{"formula": "manganese iron tungsten oxide Mn2FeWO6", "sg": "P1", "xc": "r2SCAN+U and HSE06", "static dielectric constant": 23.0}
{"formula": "LaP7", "sg": "P21/c", "xc": "r2SCAN + SOC", "remark": "The undoped crystal's own electrons and holes change the coefficient by 10 μV/K or more up to 10¹⁹ per cm³ at 900 K, and the second set's often at heavier doping and lower temperature too. Those values hang on the gap, and on giving electrons and holes the same relaxation time. r2SCAN usually makes a gap too narrow. HSE06 gives these bands a gap of 1.43 eV", "undoped Seebeck coefficient with scattering by density of states (600 K) [μV/K]": -744, "undoped Seebeck coefficient with scattering by density of states (900 K) [μV/K]": -526}
{"formula": "high-pressure orthorhombic FeP4", "case": "p-type conduction", "xc": "r2SCAN + SOC", "remark": "The undoped crystal's own electrons and holes change the coefficient by 10 μV/K or more up to 10¹⁸ per cm³ at 900 K, and the second set's often at heavier doping and lower temperature too. Those values hang on the gap, and on giving electrons and holes the same relaxation time. r2SCAN usually makes a gap too narrow. HSE06 gives these bands a gap of 1.81 eV", "Seebeck coefficient at 300 K (doping 1e+18 per cm³) [μV/K]": 571, "Seebeck coefficient at 300 K (doping 1e+19 per cm³) [μV/K]": 375, "Seebeck coefficient at 300 K (doping 1e+20 per cm³) [μV/K]": 194, "Seebeck coefficient at 300 K (doping 1e+21 per cm³) [μV/K]": 64}
{"formula": "Pr3Si2O8Cl", "sg": "C2/c", "case": "evaluated at temperature T = 600 K", "xc": "DFT-r2SCAN", "lattice thermal conductivity [W/(m K)]": 1.2, "isotopically pure lattice thermal conductivity [W/(m K)]": 1.2, "lattice thermal conductivity in 100 nm grains [W/(m K)]": 1.1, "lattice thermal diffusivity [mm²/s]": 0.46, "isochoric heat capacity [MJ/(m³ K)]": 2.59, "heat capacity weighted anharmonic linewidth percent of frequency": 6.5}
{"formula": "radium aluminum sulfide RaAl4S7", "sg": "Pmn2_1", "case": "evaluated at temperature T = 600 K", "xc": "DFT-r2SCAN", "cubic forces at classical thermal displacements percent of harmonic": 24, "four phonon percent of heat carrying phonons scattering": 22, "tunnelling percent of conductivity": 35}
{"formula": "strontium palladium copper germanide SrPdCuGe2", "sg": "I-4m2", "xc": "DFT-r2SCAN", "plasma energy (a) [eV]": 5.2, "plasma energy (c) [eV]": 6.2}
{"formula": "Rb2Se2", "sg": "P-62m", "xc": "r2SCAN+rVV10", "rms displacement along one axis at 0 K (Rb) [Å]": 0.056, "rms displacement along one axis at 0 K (Se) [Å]": 0.055}
{"formula": "As2Se2S", "sg": "C2/m", "xc": "r2SCAN + SOC", "remark": "The undoped crystal's own electrons and holes change the coefficient by 10 μV/K or more up to 10¹⁹ per cm³ at 900 K, and the second set's often at heavier doping and lower temperature too. Those values hang on the gap, and on giving electrons and holes the same relaxation time. r2SCAN usually makes a gap too narrow. HSE06 gives these bands a gap of 1.18 eV", "undoped conductivity over relaxation time (600 K) [×10¹⁸ per Ω m s]": 0.0018, "undoped conductivity over relaxation time (900 K) [×10¹⁸ per Ω m s]": 0.056}